First-principles data

single W adatom on 1.5% biaxially tensile-strained Al(111) by transition-state theory on r2SCAN+rVV10 (remark: not checked against measurements; the prefactor is assumed, and may be tenfold off; only a scale, as the barrier is under 3 kT) -> surface exchange rate per path for the adatom at 250 °C 6.5e+11 s⁻¹, surface exchange rate per path for the adatom at 400 °C 1.6e+12 s⁻¹